According to r2SCAN, oxygen vacancy (V_O) in the vicinity of the HfO2/Si(001) interface (6.5 Å into the amorphous HfO2 from interface 1, the upper (001) face of Si against HfO2, total charge +2, reaction: H in the O vacancy + H on a nearby anion → the vacancy + H2) (remark: one path at one site in one model; the end was held apart, and is no minimum; the H2 is bound to the site; not checked against measurements) has an E_FS − E_IS of 0.96 eV.
At the r2SCAN+rVV10 level, a Si dangling bond (backed by two Si and one Ge) near the interface of SiO2 on Si0.5Ge0.5(001) strained to Si (0.8 Å into the Si0.5Ge0.5 from interface 2, total charge 0, reaction: Si• + HCl → Si-Cl + H) (remark: one path at one site in one model; the released atom ends up bonded, not free; not checked against measurements) shows an E_FS − E_IS of -0.98 eV.
According to RPBE, a Si dangling bond (backed by three Si, a centre of the Pb family) near the interface of SiO2 on Si0.75Ge0.25(110) strained to the silicon lattice (0.7 Å into the Si0.75Ge0.25 from interface 2, total charge 0, reaction: Si-H + H2O → Si-OH + H2) (remark: one path at one site in one model; the bonds that change differ from those named; the reactants have a lower arrangement; the products have a lower arrangement; not checked against measurements) has an E_FS − E_IS of 0.10 eV.
At the HISS level, an O₂Ge-back-bonded Ge dangling bond near the GeO2/Ge(001) interface of model 2 (1.1 Å into the amorphous GeO2 from interface 1, total charge 0, reaction: Ge-H + H2O → Ge-OH + H2) (remark: one path at one site in one model; an end point may not be fully relaxed; the path dips below its end; not checked against measurements) shows an E_FS − E_IS of 0.42 eV.
According to HSE06, an O vacancy near the interface of SiO2 on the polar faces of GaN (3.0 Å into the amorphous SiO2 from interface 1, the Ga face, (0001), of GaN against SiO2, total charge 0, reaction: among the atoms of Si-Si + HF, a step that breaks Ga-F, Si-Si and O-H and forms Ga-H, Si-F and Si-F) (remark: one path at one site in one model; not checked against measurements) has an E_FS − E_IS of -1.08 eV.
According to HSE06, an unsaturated Si bond (backing atoms Ge, Ge, O) in the vicinity of the boundary between HfO2/SiO2 and Si0.75Ge0.25(001) constrained to the Si in-plane lattice parameter (0.4 Å into the Si0.75Ge0.25 from interface 4, the lower (001) face of Si0.75Ge0.25 against SiO2, total charge 0, reaction: Si-H + H2S → Si-SH + H2) (remark: one path at one site in one model; the products have a lower arrangement; not checked against measurements) has an E_FS − E_IS of 0.48 eV.
According to HISS, dangling bond on a germanium atom with two Ge and one O nearest neighbors, in the vicinity of the HfO2/Ge(001) interface (0.4 Å into the Ge from interface 2, the lower (001) face of Ge against HfO2, total charge 0, reaction: Ge-H → bare Ge + H in a nearby bond) (remark: one path at one site in one model; not checked against measurements) has an E_FS − E_IS of 1.42 eV.
At the HSE06 level, an N DB with two Si back bonds near the Si3N4/Al0.25Ga0.75N interfaces on the polar faces (2.7 Å into the amorphous Si3N4 from interface 1, the metal face, (0001), of Al0.25Ga0.75N against Si3N4, total charge +1, reaction: among the atoms of N-H + H on an anion, a step that breaks Al-H, N-H and N-H and forms H-H and N-H) (remark: one path at one site in one model; not checked against measurements) shows an E_FS − E_IS of 0.12 eV.
According to r2SCAN+rVV10, a Si dangling bond (backed by three Si) near the interface of HfSiO4 on Si(001) (0.6 Å into the Si from interface 1, the upper (001) face of Si against HfSiO4, total charge 0, reaction: Si• + H2S → Si-SH + H) (remark: one path at one site in one model; the released atom ends up bonded, not free; an end point may not be fully relaxed; the path dips below its start; not checked against measurements) has an E_FS − E_IS of 0.20 eV.
At the r2SCAN level, a regular O site near the amorphous Al2O3/ZnO(11-20) interface (5.3 Å into the amorphous Al2O3 from interface 2, total charge +1, reaction: among the atoms of O-H, a step that breaks O-Al, Al-O, Al-O, Al-O and O-H and forms O-H, Al-O, Al-O, Al-O, Al-O and Al-O) (remark: one path at one site in one model; not checked against measurements) shows an E_FS − E_IS of 1.35 eV.
According to HSE06, a Ge dangling bond backed by two Si and one Ge near the interface of SiO2 on relaxed Si0.25Ge0.75(001) (0.9 Å into the Si0.25Ge0.75 from interface 1, total charge 0, reaction: Ge-H + H2O → Ge-OH + H2) (remark: one path at one site in one model; the reactants have a lower arrangement; the products have a lower arrangement; not checked against measurements) has an E_FS − E_IS of 0.90 eV.
At the HSE06 level, an N vacancy near the interface of Al2SiO5 on GaN(0001) (4.1 Å into the GaN from interface 1, the Ga face, (0001), of GaN against Al2SiO5, total charge +1, reaction: the N vacancy + H2 → 2 H on its cations) (remark: one path at one site in one model; the H2 is bound to the site; not checked against measurements) shows an E_FS − E_IS of -1.75 eV.